Computed values

| Formula | Space group | Case | Functional | Remark | Result |
|---|---|---|---|---|---|
| the gas-phase reaction Ru(C2H5)Cp(CO)2 + Si(NH2)4 → Ru(NHSi(NH2)3)Cp(CO)2 + C2H6 | - | second reactant: a molecular model of an amino group; surface modeled: silicon nitride | ωB97M-V//ωB97X-D3(BJ) | not checked against measurements; another of the model's groups binds in the highest saddle, which may lie too low | Δ‡H at 298 K (singlet PES, referenced to separated reactants) 166.5 kJ/mol |
| initially bare amorphous InGaZnO$_{4}$ slab with 3.4 O/nm² removed and 2 Cl added in place of each | - | reaction O(surface) + Cl2(g) → 2 Cl(surface) + 1/2 O2(g), 1.16 nm² surface cell | RPBE//r2SCAN+rVV10 | not checked against measurements; a rebuilt layer, which a real surface needn't reach; one patch of a glass that a learned potential made | mean energy change of the reaction on going from zero to this coverage -1.13 eV |
| Ru–CH$_{2}$C(CH)CH$_{2}$ bond cleavage in adsorbed Ru(CH$_{2}$C(CH)CH$_{2}$) on Ru(10-15), with both fragments staying adsorbed | - | - | RPBE//rev-vdW-DF2 | this method puts whole depositions too far uphill | surface reaction energy ΔE, each adsorbate in its own cell -0.14 eV |
| Mo | Im-3m | Al-Al pair (Al on Mo's site), 108-site supercell | r2SCAN meta-GGA | - | Al–Al distance in the lowest-energy configuration found 5.23 Å |
| the gas-phase reaction EtCpH → cyclo[C(CH2)CH2CHCHCH] + CH3 | - | EtCpH: 1-ethylcyclopentadiene | a collision-limit estimate on PBE0-D3(BJ) with Lindemann falloff | not checked against measurements | lg(k$_{upper}$ / s⁻¹) at 300 °C, 100 Pa of N$_{2}$ -6.5 |
| densified amorphous SiO2 | - | reaction Si-O + HF → Si-F + H-O of one molecule with one Si-O bond, at one 1.64 Å bond picked for a low product, with the attacked Si bonded to 4 O, and the leaving O to 2 Si at an angle of 123° to the bond | transition-state theory on r2SCAN+rVV10 | not checked against measurements; the glass is a bond-switching model; a higher saddle may lie on the way; no tunnelling or back reaction | log10 prefactor (s⁻¹, incl. ZPE term, 25 °C) 14.2; base-10 logarithm of the unimolecular rate constant in s⁻¹ for reaction of the pre-reactive complex at 400 °C 9.6; log10 of the number of reactions per bond per second at 400 °C when equilibrated with the gas at 1 bar 1.6; log10 prefactor (s⁻¹, incl. ZPE term, 400 °C) 13.3; base-10 logarithm of the unimolecular rate constant in s⁻¹ for reaction of the pre-reactive complex at 900 °C 10.9; log10 of the number of reactions per bond per second at 900 °C when equilibrated with the gas at 1 bar 3.3 |
| O-terminated TiN(111) with 1 ML O on the sites of the next N layer and H on 1/3 of the O atoms | - | tricarbonyl(trimethylenemethane)ruthenium adsorbed on a full inhibitor layer of trimethoxy(propyl)silane (bound by Si(nPr)(OMe)3 + H* → SiC5H13O2* + CH4O; 1.8 per nm²), 1.62 nm² supercell | transition-state theory on optB88-vdW//r2SCAN+rVV10 | not checked against measurements; with estimated vibrations | activation energy for molecular desorption from the Arrhenius equation at 250 °C 0.67 eV; log10 k$_{des}$ (k$_{des}$ in s⁻¹) for desorption of the intact molecule at 150 °C 9.6; log10 k$_{des}$ (k$_{des}$ in s⁻¹) for desorption of the intact molecule at 250 °C 11.1; log10 k$_{des}$ (k$_{des}$ in s⁻¹) for desorption of the intact molecule at 350 °C 12.1 |
| a-In-Zn-O (cation ratio In:Zn = 2:1) | - | O atom (bonded to 3 In and 1 Zn at 1.94 to 2.24 Å), quenched, defect-free, sample ID 2 | HSE06 on r2SCAN geometries | such values missed their lab check; a learned potential made the glass | ¹⁷O QCC (C_Q) -1.77 MHz |
| gas-phase dissociative ionization e⁻ + LaCl2(NEtMe) → LaCl2 + NEtMe⁺ (rearranged) + 2 e⁻ | - | - | B2GP-PLYP-D3(BJ)//ωB97X-D3(BJ) | not checked against measurements | 0 K thermochemical threshold energy 8.97 eV |
| LaNi | Cmcm | cell edges ordered a < c < b | PBEsol + Boltzmann transport with electron-phonon scattering | the same calculation in r2SCAN missed its lab check | ρ$_{ph}$ along the a axis at 295 K 29.4 μΩ-cm; ρ$_{ph}$ along the b axis at 295 K 59.2 μΩ-cm; c-axis phonon-limited resistivity at 295 K 25.3 μΩ-cm; phonon-limited electrical resistivity at 295 K from the direction-averaged conductivity 33.2 μΩ-cm; phonon-limited electron mean free path at 295 K, calculated as ρλ divided by the phonon-limited resistivity 3.37 nm |
| gas-phase reaction SiI2(CH3)2 → SiI2CH2 + CH4 | - | - | CCSD(T)//PBE0-D3(BJ) | not checked against measurements | ΔH_298K of reaction 232.7 kJ/mol |
| (110)-oriented silicon with hydrogen surface termination outside the reaction site | - | band of the antisymmetric deformation of GeH3 bonded to Ge (2 modes per cell) at the reacting site before the step GeH3* → GeH* + H2(g) (at two bonded surface atoms (Ge-GeH3 and Ge-H)), cell area 1.3 nm² | r2SCAN+rVV10 | not checked against measurements; this method's intensities are noisy on Si and Ge, and weak ones by twofold or more | per-cell infrared absorption intensity for light polarized normal to the surface 1.6 km/mol |